Simulation summary

Task: estimate the r2SCAN result for Ru$_{2}$Rh$_{2}$Co$_{3}$ (space group #160).
Answer: a-axis lattice constant 2.640 Å, c 44.26 Å, mass density 10.90 g/cc, average nearest-neighbor distance 2.561 Å and smallest interatomic separation 2.469 Å

Q: What does r2SCAN give for the P$_{S}$ defect (3-fold site) in Chevrel-phase SrMo$_{6}$S$_{8}$ (1 of 16 replaced)?
A: The a-axis lattice constant is 9.264 Å, the c is 11.70 Å, the doped-site bond distance d$_{avg}$, averaged over the 3 nearest neighbours is 2.411 Å and the volumetric strain based on volume per atom is 0.227 %.

Q: What does HSE06 give for the H$_{O}$ defect (site 1 of 3) in LaB$_{3}$O$_{6}$ (space group #15) (1 of 36 replaced)?
A: The a-axis lattice constant is 9.992 Å, the cell parameter along the b axis is 8.169 Å, the c is 6.593 Å, the doped-site bond distance d$_{avg}$, averaged over the 2 nearest neighbours is 1.711 Å and the volumetric strain based on volume per atom is 0.172 %.

Task: estimate the r2SCAN result for Hf (space group #229).
Answer: a-axis lattice constant 3.538 Å, mass density 13.39 g/cc, average nearest-neighbor distance 3.064 Å and mean separation ⟨d⟩ between hafnium and its 8 closest neighbors 3.064 Å
Experiment gives it a = 3.61 Å (β, bcc) and a density of 12.61 g/cm³ (bcc, 2273 K).

Q: What does r2SCAN give for the Hf$_{Ba}$ defect (14-fold site) in Ba$_{5}$Ga$_{5}$Sn (space group #187) (1 of 15 replaced)?
A: The a-axis lattice constant is 5.920 Å, the c is 10.93 Å, the doped-site bond distance d$_{avg}$, averaged over the 14 nearest neighbours is 3.360 Å and the volumetric strain based on volume per atom is -3.540 %.

Task: estimate the r2SCAN result for the Pd$_{Cu}$ defect (site 1 of 2) in enargite-type Cu$_{3}$PS$_{4}$ (1 of 12 replaced).
Answer: a-axis lattice constant 7.321 Å, cell parameter along the b axis 6.237 Å, c 6.068 Å, doped-site bond distance d$_{avg}$, averaged over the 4 nearest neighbours 2.402 Å and volumetric strain based on volume per atom 1.029 %

Task: estimate the r2SCAN result for Y$_{2}$Ir$_{3}$GaSi$_{4}$ (space group #21).
Answer: a-axis lattice constant 5.765 Å, cell parameter along the b axis 5.782 Å and c 10.10 Å

Q: What does r2SCAN+D3(BJ) give for NbTe$_{2}$ (space group #187)?
A: The a-axis lattice constant is 3.687 Å, the c is 27.14 Å, the mass density is 7.236 g/cc, the average nearest-neighbor distance is 2.794 Å and the mean interlayer spacing ⟨d⟩ is 6.784 Å.
In experiments on NbTe2 (C2/m), the density is 7.6 g/cm³.

Task: estimate the rVV10 result for the Sb$_{Ta}$ defect in TaNb$_{2}$MoS$_{8}$ (space group #187) (1 of 4 replaced).
Answer: a-axis lattice constant 3.360 Å, c 24.62 Å, doped-site bond distance d$_{avg}$, averaged over the 6 nearest neighbours 2.649 Å and volumetric strain based on volume per atom 1.470 %

Q: What does HSE06 give for the Te$_{Ti}$ defect in baddeleyite-type TiO$_{2}$ (1 of 16 replaced)?
A: The a-axis lattice constant is 4.838 Å, the cell parameter along the b axis is 4.885 Å, the c is 5.082 Å, the doped-site bond distance d$_{avg}$, averaged over the 7 nearest neighbours is 2.178 Å and the volumetric strain based on volume per atom is 2.866 %.

Task: estimate the r2SCAN result for the Ni$_{Co}$ defect (next to 2 Ge and 2 P) in Ca$_{2}$Co$_{4}$Ge$_{3}$P (space group #99) (12.5% Ni doping).
Answer: a-axis lattice constant 3.927 Å, c 10.08 Å, doped-site bond distance d$_{avg}$, averaged over the 4 nearest neighbours 2.307 Å and volumetric strain based on volume per atom 0.272 %

Q: What does r2SCAN give for TiPd$_{8}$ (space group #139)?
A: The a-axis lattice constant is 8.299 Å, the c is 3.892 Å, the mass density is 11.14 g/cc, the average nearest-neighbor distance is 2.724 Å and the smallest interatomic separation is 2.712 Å.

Q: What does r2SCAN give for Cd substituting for Ga in NaGaGeO4 (space group I-4) (1 in 5)?
A: The a-axis lattice constant is 5.007 Å, the c is 8.202 Å, the doped-site bond distance d$_{avg}$, averaged over the 4 nearest neighbours is 2.145 Å and the volumetric strain based on volume per atom is 3.222 %.

Task: estimate the r2SCAN result for SrMg$_{8}$Ir$_{4}$ (space group #139).
Answer: a-axis lattice constant 9.204 Å and c 5.722 Å

Q: What does r2SCAN give for InAl$_{3}$B$_{2}$P$_{6}$ (space group #156)?
A: The a-axis lattice constant is 3.679 Å and the c is 18.70 Å.

Q: What does HSE06 give for Rb2SiS3 (space group C2/m)?
A: The a-axis lattice constant is 13.50 Å, the cell parameter along the b axis is 6.927 Å and the c is 9.734 Å.

Task: estimate the r2SCAN result for Y8ZnAs3Te4 (space group R-3m).
Answer: a-axis lattice constant 8.435 Å and c 21.13 Å

Q: What does r2SCAN give for the Zn$_{Ag}$ defect in RaAgSF (space group #129) (1 of 8 replaced)?
A: The a-axis lattice constant is 4.349 Å, the c is 9.584 Å, the doped-site bond distance d$_{avg}$, averaged over the 4 nearest neighbours is 2.441 Å and the volumetric strain based on volume per atom is 1.103 %.

Task: estimate the r2SCAN result for the Pb$_{Mo}$ defect (site 1 of 2) in β-MgMoO$_{4}$ (space group #12) (1 of 4 replaced).
Answer: a-axis lattice constant 10.69 Å, cell parameter along the b axis 9.082 Å, c 7.191 Å, doped-site bond distance d$_{avg}$, averaged over the 4 nearest neighbours 2.067 Å and volumetric strain based on volume per atom 3.784 %

Q: What does r2SCAN give for Ti$_{7}$Co$_{3}$ (space group #186)?
A: The a-axis lattice constant is 8.196 Å and the c is 5.219 Å.

Task: estimate the r2SCAN result for the S$_{Te}$ defect in Y$_{6}$ZnTe$_{2}$ (space group #189) (1 of 6 replaced).
Answer: a-axis lattice constant 8.334 Å, c 4.065 Å, doped-site bond distance d$_{avg}$, averaged over the 9 nearest neighbours 3.141 Å and volumetric strain based on volume per atom -1.903 %

Task: estimate the r2SCAN result for Br substituting for Cl (6-fold site) in Li6FeCl8 (space group Fm-3m) (12.5% Br).
Answer: a-axis lattice constant 10.30 Å, doped-site bond distance d$_{avg}$, averaged over the 6 nearest neighbours 2.636 Å and volumetric strain based on volume per atom 3.186 %

Q: What does r2SCAN give for Cd substituting for Pt in fluorite-type PtSn2 (space group Fm-3m) (1 in 8)?
A: The a-axis lattice constant is 6.546 Å, the doped-site bond distance d$_{avg}$, averaged over the 8 nearest neighbours is 2.932 Å and the volumetric strain based on volume per atom is 3.040 %.

Q: What does PBEsol give for the Zn$_{Au}$ defect (site 1 of 5) in Au$_{5}$In$_{9}$Sn (space group #8) (1 of 15 replaced)?
A: The a-axis lattice constant is 8.055 Å, the cell parameter along the b axis is 4.639 Å, the c is 19.02 Å, the doped-site bond distance d$_{avg}$, averaged over the 8 nearest neighbours is 2.816 Å and the volumetric strain based on volume per atom is -0.058 %.

Task: estimate the r2SCAN result for the Ca$_{Pd}$ defect (site 2 of 2) in D022 TaPd$_{3}$ (space group #139) (1 of 27 replaced).
Answer: a-axis lattice constant 3.903 Å, c 8.126 Å, doped-site bond distance d$_{avg}$, averaged over the 12 nearest neighbours 2.870 Å and volumetric strain based on volume per atom 1.924 %

Q: What does r2SCAN+rVV10 give for the W$_{Mo}$ defect in Mo$_{2}$ReSnS$_{8}$ (space group #44) (1 of 4 replaced)?
A: The a-axis lattice constant is 3.224 Å, the cell parameter along the b axis is 24.51 Å, the c is 5.811 Å, the doped-site bond distance d$_{avg}$, averaged over the 6 nearest neighbours is 2.427 Å and the volumetric strain based on volume per atom is 0.067 %.

Task: estimate the r2SCAN result for Ni$_{2}$InSn$_{3}$ (space group #132).
Answer: a-axis lattice constant 6.187 Å, c 6.208 Å, mass density 8.223 g/cc, average nearest-neighbor distance 2.672 Å and mean separation ⟨d⟩ between tin and its 4 closest neighbors 2.672 Å

Task: estimate the r2SCAN result for Ir$_{5}$Rh$_{3}$ (space group #123).
Answer: a-axis lattice constant 2.711 Å and c 15.35 Å

Q: What does r2SCAN give for BaLa$_{5}$Sb$_{6}$ (space group #12)?
A: The a-axis lattice constant is 8.126 Å, the cell parameter along the b axis is 14.10 Å, the c is 8.138 Å, the mass density is 5.907 g/cc, the average nearest-neighbor distance is 3.255 Å and the angle between the a and c axes of the conventional cell is 109.5 °.

Task: estimate the r2SCAN result for the Ti$_{Cu}$ defect in ilmenite-type CuVO$_{3}$ (space group #148) (1 of 8 replaced).
Answer: a-axis lattice constant 4.960 Å, c 13.93 Å, doped-site bond distance d$_{avg}$, averaged over the 6 nearest neighbours 2.000 Å and volumetric strain based on volume per atom 0.340 %

Q: What does r2SCAN give for Al substituting for Si (site 3 of 3) in Si7CGe6 (space group R3) (1 in 14)?
A: The a-axis lattice constant is 10.03 Å, the c is 9.348 Å, the doped-site bond distance d$_{avg}$, averaged over the 4 nearest neighbours is 2.426 Å and the volumetric strain based on volume per atom is 0.670 %.

Q: What does r2SCAN give for the Br$_{S}$ defect in Sc$_{4}$NS (space group #12) (1 of 6 replaced)?
A: The a-axis lattice constant is 10.97 Å, the cell parameter along the b axis is 3.373 Å, the c is 6.118 Å, the doped-site bond distance d$_{avg}$, averaged over the 6 nearest neighbours is 2.625 Å and the volumetric strain based on volume per atom is 0.970 %.